Relaxed structures from a DFT study of interstitial Ca at the perfect 60° dislocation in Si (Fd-3m)

They can include metastable forms and reference structures, such as a clean host or a free molecule. Learned potentials proposed many of the starting structures, and made any amorphous part.

The defect in the dipole's cell (CaSi576, charge +2), relaxed in r2SCAN:
577
Lattice="18.2425 -18.9558 -1.0481 21.6862 18.9558 0.6063 0 0 15.3992" pbc="T T T"
Si 23.823 -0.397 -0.178
Si 25.97 0.454 -0.216
Si 17.621 -2.761 -0.062
Si 19.826 -16.201 0.007
Si 22.111 -15.405 0.021
Si 20.038 -6.726 0.049
Si 22.249 -5.932 0.045
Si 15.472 -3.596 0.006
Si 22.071 -3.568 -0.042
Si 24.271 -2.741 -0.044
Si 15.498 -15.421 0.063
Si 15.642 -13.07 0.132
Si 22.272 -13.038 0.07
Si 24.546 -12.28 0.111
Si 17.847 -12.246 0.087
Si 17.887 -9.888 0.105
Si 24.585 -9.887 0.107
Si 20.098 -9.088 0.08
Si 13.497 -6.826 0.144
Si 26.821 -6.674 0.116
Si 15.639 -5.947 0.086
Si 29.035 -3.381 0.101
Si 11.297 -3.177 0.142
Si 13.541 -9.143 0.173
Si 26.842 -9.097 0.167
Si 29.083 -5.815 0.183
Si 11.341 -9.868 0.341
Si 31.618 -2.678 0.284
Si 10.892 -0.93 0.331
Si 32.271 -0.295 0.4
Si 9.127 -6.138 0.481
Si 38.805 -0.426 0.507
Si 34.545 0.413 0.511
Si 6.912 -6.777 0.603
Si 9.143 -3.854 0.587
Si 34.965 2.753 0.719
Si 4.992 -2.745 0.755
Si 30.792 3.88 0.881
Si 33.03 6.783 0.876
Si 5.437 -0.411 0.968
Si 7.711 0.309 1.038
Si 1.154 0.412 0.971
Si 30.807 6.164 0.992
Si 29.028 1.01 1.091
Si 8.402 2.616 1.133
Si 28.595 9.875 1.139
Si 28.626 3.237 1.35
Si 10.842 3.283 1.342
Si 10.841 5.735 1.296
Si 26.434 6.826 1.335
Si 13.089 9.046 1.313
Si 26.397 9.144 1.307
Si 24.303 13.069 1.348
Si 17.678 5.909 1.432
Si 24.295 5.94 1.393
Si 13.095 6.622 1.36
Si 19.888 6.707 1.43
Si 19.838 9.07 1.4
Si 15.343 9.851 1.374
Si 22.048 9.876 1.375
Si 15.396 12.247 1.371
Si 22.098 12.235 1.394
Si 17.669 13.013 1.412
Si 24.46 15.419 1.417
Si 15.622 2.722 1.495
Si 22.307 2.75 1.542
Si 17.83 3.544 1.515
Si 24.456 3.586 1.473
Si 17.842 15.381 1.459
Si 20.127 16.188 1.474
Si 13.975 -0.458 1.674
Si 20.534 -0.414 1.725
Si 27.172 -0.298 1.747
Si 16.114 0.386 1.663
Si 22.71 0.408 1.735
Si 18.765 -15.398 1.945
Si 18.745 -3.569 1.88
Si 25.402 -3.555 1.932
Si 14.374 -2.807 1.926
Si 20.927 -2.761 1.868
Si 16.53 -16.232 1.968
Si 18.929 -13.039 2.001
Si 21.166 -12.244 1.996
Si 21.209 -9.879 2.006
Si 16.8 -9.09 2.036
Si 23.446 -9.1 2.023
Si 16.735 -6.739 2.012
Si 23.392 -6.724 1.985
Si 18.919 -5.927 1.967
Si 25.629 -5.929 2.022
Si 12.361 -3.905 2.046
Si 27.621 -2.73 1.979
Si 14.594 -12.239 2.066
Si 14.616 -9.907 2.095
Si 27.969 -9.937 2.112
Si 30.228 -6.649 2.136
Si 12.434 -6.187 2.122
Si 32.516 -5.902 2.246
Si 31.313 0.924 2.225
Si 10.236 -9.156 2.305
Si 32.668 -3.514 2.288
Si 35.012 -2.758 2.349
Ca 30.02 -1.425 2.277
Si 10.228 -6.857 2.367
Si 35.525 -0.429 2.432
Si 8.125 -2.949 2.547
Si 37.791 0.386 2.452
Si 5.864 -5.959 2.551
Si 5.939 -3.634 2.648
Si 34.013 3.662 2.668
Si 10.846 -0.897 2.776
Si 31.789 3.105 2.791
Si 34.075 5.985 2.776
Si 2.193 -0.399 2.897
Si 4.481 0.404 2.936
Si 8.569 -0.669 2.959
Si 4.954 2.74 2.994
Si 29.714 6.841 2.976
Si 29.696 9.143 3.036
Si 7.301 3.459 3.059
Si 7.417 5.849 3.093
Si 27.546 6.066 3.244
Si 9.707 6.585 3.198
Si 11.961 9.876 3.221
Si 25.307 9.939 3.226
Si 12.15 2.621 3.322
Si 14.287 5.87 3.306
Si 16.521 6.686 3.345
Si 23.189 6.728 3.318
Si 16.485 9.066 3.309
Si 23.137 9.083 3.293
Si 18.723 9.854 3.325
Si 18.778 12.222 3.334
Si 25.344 12.265 3.259
Si 21.017 13.026 3.329
Si 25.553 2.796 3.415
Si 14.397 3.488 3.385
Si 21.173 3.558 3.447
Si 27.631 3.741 3.39
Si 21.007 5.916 3.362
Si 21.196 15.386 3.388
Si 23.438 16.22 3.37
Si 12.691 0.303 3.503
Si 18.991 2.747 3.461
Si 17.22 -0.425 3.63
Si 19.383 0.4 3.623
Si 23.916 -0.392 3.681
Si 26.088 0.483 3.687
Si 22.079 -3.563 3.82
Si 17.629 -2.767 3.796
Si 19.825 -16.198 3.859
Si 15.484 -15.42 3.902
Si 22.106 -15.399 3.871
Si 22.268 -13.035 3.92
Si 17.846 -12.248 3.936
Si 20.098 -9.088 3.931
Si 20.04 -6.724 3.898
Si 15.639 -5.954 3.942
Si 22.252 -5.93 3.9
Si 15.483 -3.601 3.852
Si 11.22 -2.997 3.856
Si 24.287 -2.741 3.86
Si 15.636 -13.066 3.973
Si 24.541 -12.28 3.96
Si 17.886 -9.888 3.955
Si 24.579 -9.891 3.958
Si 26.835 -9.107 4.018
Si 13.51 -6.866 4.05
Si 26.805 -6.69 3.979
Si 29.071 -5.865 4.049
Si 13.546 -9.175 4.055
Si 28.986 -3.461 4.064
Si 11.339 -9.891 4.199
Si 32.114 -0.245 4.215
Si 9.136 -6.093 4.319
Si 31.582 -2.678 4.267
Si 34.455 0.43 4.323
Si 6.922 -6.75 4.445
Si 9.135 -3.795 4.411
Si 38.815 -0.431 4.366
Si 5.017 -2.746 4.621
Si 34.941 2.757 4.567
Si 33.021 6.757 4.741
Si 1.141 0.418 4.816
Si 30.79 3.823 4.815
Si 5.538 -0.423 4.858
Si 30.801 6.119 4.871
Si 7.881 0.288 4.976
Si 8.434 2.622 4.994
Si 28.598 9.898 4.985
Si 26.42 6.867 5.134
Si 26.393 9.177 5.128
Si 10.857 3.291 5.201
Si 10.847 5.739 5.152
Si 24.296 5.943 5.237
Si 13.098 6.624 5.212
Si 13.091 9.047 5.169
Si 15.345 9.849 5.226
Si 22.049 9.876 5.226
Si 15.399 12.242 5.226
Si 22.1 12.237 5.246
Si 24.309 13.065 5.209
Si 15.612 2.722 5.343
Si 28.711 2.985 5.327
Si 24.444 3.586 5.33
Si 17.674 5.905 5.284
Si 19.886 6.704 5.284
Si 19.838 9.069 5.252
Si 17.672 13.008 5.262
Si 17.848 15.373 5.315
Si 24.475 15.419 5.28
Si 20.128 16.184 5.322
Si 22.298 2.753 5.385
Si 17.826 3.538 5.366
Si 13.843 -0.503 5.497
Si 16.01 0.375 5.498
Si 20.547 -0.416 5.557
Si 22.71 0.411 5.553
Si 18.748 -3.574 5.736
Si 20.928 -2.763 5.725
Si 27.247 -0.326 5.678
Si 16.515 -16.228 5.814
Si 18.757 -15.4 5.794
Si 21.165 -12.244 5.849
Si 23.401 -6.717 5.84
Si 18.924 -5.931 5.82
Si 12.289 -3.735 5.81
Si 25.505 -3.528 5.809
Si 14.376 -2.81 5.764
Si 18.926 -13.041 5.853
Si 14.599 -12.268 5.924
Si 21.21 -9.877 5.858
Si 16.8 -9.093 5.888
Si 23.449 -9.096 5.875
Si 16.741 -6.74 5.863
Si 12.385 -6.059 5.939
Si 25.636 -5.909 5.885
Si 27.743 -2.655 5.902
Si 14.629 -9.943 5.956
Si 27.971 -9.931 5.965
Si 30.233 -6.647 6.009
Si 10.239 -9.137 6.147
Si 32.521 -5.892 6.092
Si 10.22 -6.835 6.207
Si 32.694 -3.5 6.191
Si 35.025 -2.752 6.198
Si 31.374 0.676 6.23
Si 35.481 -0.413 6.256
Si 37.767 0.391 6.286
Si 5.881 -5.954 6.407
Si 8.186 -2.948 6.42
Si 29.092 0.883 6.4
Si 5.983 -3.625 6.512
Si 34.01 3.637 6.539
Si 34.078 5.962 6.633
Si 2.174 -0.395 6.728
Si 4.442 0.417 6.746
Si 31.824 2.954 6.652
Si 4.953 2.746 6.836
Si 29.703 6.867 6.822
Si 8.771 -0.725 6.916
Si 7.301 3.475 6.901
Si 7.417 5.859 6.94
Si 29.699 9.165 6.88
Si 9.707 6.593 7.048
Si 27.569 3.899 7.135
Si 27.501 6.182 7.057
Si 23.143 9.084 7.143
Si 11.965 9.879 7.078
Si 25.324 9.916 7.086
Si 25.362 12.252 7.114
Si 12.153 2.59 7.181
Si 14.394 3.478 7.238
Si 14.284 5.862 7.16
Si 21.015 5.914 7.213
Si 16.518 6.681 7.196
Si 23.198 6.73 7.167
Si 16.483 9.061 7.16
Si 18.72 9.852 7.175
Si 18.775 12.22 7.187
Si 21.012 13.024 7.179
Si 21.188 15.383 7.238
Si 23.423 16.225 7.212
Si 18.995 2.746 7.312
Si 25.56 2.794 7.253
Si 21.178 3.554 7.301
Si 17.219 -0.421 7.446
Si 12.754 0.277 7.426
Si 23.819 -0.404 7.518
Si 19.395 0.399 7.454
Si 25.958 0.442 7.506
Si 17.619 -2.762 7.64
Si 19.826 -16.2 7.709
Si 22.111 -15.404 7.721
Si 15.471 -3.597 7.707
Si 22.089 -3.567 7.669
Si 24.294 -2.742 7.695
Si 15.489 -15.427 7.766
Si 15.639 -13.076 7.834
Si 22.273 -13.036 7.771
Si 24.547 -12.277 7.812
Si 17.844 -12.248 7.788
Si 17.887 -9.89 7.807
Si 24.589 -9.883 7.81
Si 20.098 -9.088 7.782
Si 13.496 -6.828 7.844
Si 20.04 -6.726 7.751
Si 26.836 -6.662 7.827
Si 15.638 -5.948 7.787
Si 22.251 -5.931 7.751
Si 11.296 -3.177 7.842
Si 13.54 -9.145 7.874
Si 26.846 -9.087 7.87
Si 29.089 -5.775 7.894
Si 29.093 -3.322 7.854
Si 11.34 -9.872 8.042
Si 10.892 -0.929 8.031
Si 31.532 -2.624 8.063
Si 32.241 -0.318 8.142
Si 9.126 -6.138 8.182
Si 38.804 -0.425 8.212
Si 34.513 0.406 8.217
Si 6.911 -6.775 8.304
Si 9.142 -3.853 8.287
Si 34.957 2.74 8.429
Si 4.992 -2.744 8.454
Si 30.793 3.855 8.604
Si 33.027 6.779 8.58
Si 5.437 -0.41 8.667
Si 7.711 0.309 8.738
Si 1.153 0.413 8.672
Si 30.812 6.141 8.701
Si 29.046 0.917 8.847
Si 8.402 2.616 8.833
Si 28.594 9.876 8.842
Si 28.64 3.167 9.033
Si 10.843 3.283 9.042
Si 10.842 5.735 8.998
Si 26.435 6.825 9.033
Si 13.091 9.044 9.021
Si 26.396 9.143 9.006
Si 24.302 13.07 9.047
Si 17.678 5.908 9.132
Si 24.296 5.938 9.092
Si 13.096 6.621 9.062
Si 19.889 6.706 9.13
Si 19.839 9.069 9.099
Si 15.345 9.851 9.075
Si 22.048 9.875 9.074
Si 15.397 12.246 9.077
Si 22.099 12.235 9.093
Si 17.67 13.015 9.112
Si 24.461 15.42 9.116
Si 15.623 2.721 9.196
Si 22.308 2.747 9.241
Si 17.831 3.543 9.215
Si 24.456 3.584 9.171
Si 17.851 15.383 9.172
Si 20.131 16.188 9.176
Si 13.975 -0.458 9.374
Si 20.536 -0.415 9.426
Si 27.187 -0.297 9.45
Si 16.115 0.386 9.363
Si 22.712 0.406 9.433
Si 18.762 -15.398 9.645
Si 18.746 -3.571 9.58
Si 25.536 -3.507 9.643
Si 14.371 -2.807 9.626
Si 20.928 -2.762 9.57
Si 16.527 -16.235 9.669
Si 18.93 -13.038 9.702
Si 21.168 -12.24 9.696
Si 21.216 -9.873 9.706
Si 16.794 -9.096 9.736
Si 23.454 -9.086 9.723
Si 16.732 -6.744 9.712
Si 23.412 -6.707 9.686
Si 18.916 -5.93 9.667
Si 25.647 -5.891 9.724
Si 12.36 -3.905 9.746
Si 27.777 -2.612 9.704
Si 14.578 -12.257 9.766
Si 14.61 -9.921 9.795
Si 27.973 -9.931 9.812
Si 30.23 -6.633 9.838
Si 12.433 -6.186 9.822
Si 32.517 -5.886 9.943
Si 10.236 -9.156 10.004
Si 32.647 -3.498 9.982
Si 34.995 -2.758 10.047
Si 31.171 0.722 9.957
Si 10.228 -6.857 10.066
Si 35.511 -0.429 10.134
Si 8.124 -2.948 10.246
Si 37.779 0.384 10.153
Si 5.863 -5.957 10.251
Si 5.938 -3.632 10.348
Si 33.96 3.623 10.368
Si 10.846 -0.897 10.475
Si 31.758 2.943 10.463
Si 34.059 5.952 10.474
Si 2.195 -0.398 10.597
Si 4.482 0.405 10.636
Si 8.569 -0.668 10.659
Si 4.956 2.741 10.694
Si 29.715 6.838 10.674
Si 29.697 9.141 10.735
Si 7.301 3.461 10.759
Si 7.42 5.851 10.793
Si 27.55 6.06 10.937
Si 9.709 6.59 10.898
Si 11.962 9.889 10.922
Si 25.306 9.941 10.923
Si 12.15 2.621 11.022
Si 14.289 5.868 11.007
Si 16.522 6.685 11.044
Si 23.19 6.728 11.015
Si 16.486 9.064 11.008
Si 23.137 9.083 10.992
Si 18.724 9.854 11.024
Si 18.779 12.222 11.034
Si 25.344 12.266 10.958
Si 21.018 13.026 11.029
Si 25.557 2.8 11.112
Si 14.398 3.487 11.085
Si 21.175 3.558 11.146
Si 27.639 3.736 11.058
Si 21.007 5.916 11.062
Si 21.201 15.386 11.088
Si 23.441 16.22 11.07
Si 12.691 0.304 11.203
Si 18.993 2.746 11.162
Si 17.222 -0.425 11.331
Si 19.386 0.4 11.323
Si 23.922 -0.393 11.38
Si 26.086 0.49 11.37
Si 22.097 -3.56 11.512
Si 17.626 -2.767 11.493
Si 24.311 -2.742 11.531
Si 19.827 -16.197 11.558
Si 15.472 -15.426 11.6
Si 22.108 -15.396 11.57
Si 22.272 -13.031 11.619
Si 17.842 -12.25 11.634
Si 20.098 -9.087 11.629
Si 20.043 -6.723 11.596
Si 15.637 -5.955 11.641
Si 22.255 -5.926 11.595
Si 15.481 -3.601 11.55
Si 11.219 -2.996 11.556
Si 15.632 -13.072 11.67
Si 24.545 -12.272 11.658
Si 17.886 -9.89 11.654
Si 24.589 -9.88 11.655
Si 26.845 -9.086 11.715
Si 13.509 -6.868 11.749
Si 26.833 -6.662 11.668
Si 29.084 -5.776 11.729
Si 29.077 -3.327 11.677
Si 13.543 -9.178 11.752
Si 11.337 -9.896 11.896
Si 31.499 -2.631 11.874
Si 32.071 -0.299 11.889
Si 9.135 -6.092 12.018
Si 34.412 0.416 12.018
Si 6.921 -6.747 12.143
Si 9.134 -3.794 12.111
Si 38.815 -0.431 12.062
Si 5.017 -2.746 12.322
Si 34.93 2.741 12.257
Si 33.018 6.753 12.434
Si 1.141 0.419 12.515
Si 30.806 3.798 12.468
Si 5.539 -0.422 12.558
Si 30.804 6.098 12.56
Si 7.882 0.288 12.676
Si 8.435 2.623 12.693
Si 28.597 9.902 12.68
Si 26.421 6.868 12.824
Si 26.393 9.178 12.824
Si 10.858 3.292 12.9
Si 10.848 5.74 12.85
Si 24.296 5.947 12.936
Si 13.099 6.625 12.911
Si 13.091 9.049 12.864
Si 15.345 9.849 12.923
Si 22.049 9.876 12.926
Si 15.399 12.241 12.916
Si 22.1 12.236 12.946
Si 24.309 13.065 12.909
Si 15.612 2.721 13.043
Si 28.716 3.009 13.009
Si 24.448 3.592 13.023
Si 17.675 5.905 12.984
Si 19.887 6.704 12.983
Si 19.839 9.069 12.951
Si 17.671 13.01 12.961
Si 17.851 15.376 13.003
Si 24.477 15.418 12.981
Si 20.129 16.184 13.02
Si 22.302 2.755 13.085
Si 17.827 3.538 13.065
Si 13.843 -0.503 13.197
Si 16.01 0.374 13.198
Si 22.716 0.413 13.248
Si 20.551 -0.414 13.259
Si 18.747 -3.574 13.43
Si 20.927 -2.762 13.41
Si 27.248 -0.323 13.36
Si 16.515 -16.228 13.508
Si 18.757 -15.4 13.492
Si 21.166 -12.243 13.546
Si 23.404 -6.714 13.533
Si 18.924 -5.931 13.516
Si 12.289 -3.735 13.509
Si 25.516 -3.523 13.486
Si 14.376 -2.81 13.463
Si 27.759 -2.648 13.536
Si 18.926 -13.04 13.55
Si 14.598 -12.269 13.621
Si 21.212 -9.876 13.555
Si 16.8 -9.093 13.586
Si 23.451 -9.093 13.571
Si 16.741 -6.74 13.561
Si 12.386 -6.059 13.637
Si 25.639 -5.904 13.569
Si 14.628 -9.944 13.654
Si 27.972 -9.928 13.659
Si 30.229 -6.634 13.674
Si 10.24 -9.136 13.843
Si 32.52 -5.896 13.785
Si 32.685 -3.508 13.756
Si 10.22 -6.834 13.905
Si 35.017 -2.754 13.881
Si 35.478 -0.414 13.934
Si 31.371 0.673 13.895
Si 37.765 0.39 13.982
Si 5.881 -5.954 14.106
Si 8.187 -2.949 14.12
Si 29.09 0.9 14.056
Si 5.983 -3.625 14.212
Si 34.008 3.636 14.228
Si 31.822 2.952 14.332
Si 34.077 5.961 14.328
Si 2.174 -0.395 14.426
Si 4.442 0.417 14.445
Si 4.954 2.747 14.535
Si 29.704 6.87 14.504
Si 8.771 -0.726 14.616
Si 7.301 3.475 14.6
Si 7.418 5.861 14.637
Si 29.699 9.168 14.572
Si 9.708 6.595 14.746
Si 27.57 3.915 14.819
Si 27.499 6.197 14.753
Si 23.143 9.085 14.844
Si 11.963 9.888 14.769
Si 25.325 9.915 14.784
Si 25.363 12.251 14.814
Si 12.152 2.589 14.88
Si 14.393 3.478 14.937
Si 14.284 5.862 14.858
Si 21.015 5.915 14.913
Si 16.517 6.682 14.895
Si 23.198 6.731 14.867
Si 16.482 9.062 14.858
Si 18.719 9.852 14.875
Si 18.774 12.22 14.884
Si 21.012 13.023 14.879
Si 21.187 15.383 14.936
Si 23.422 16.225 14.913
Si 18.995 2.746 15.011
Si 25.562 2.807 14.952
Si 21.179 3.555 14.999
Si 17.218 -0.42 15.145
Si 12.753 0.277 15.125
Si 19.394 0.4 15.152
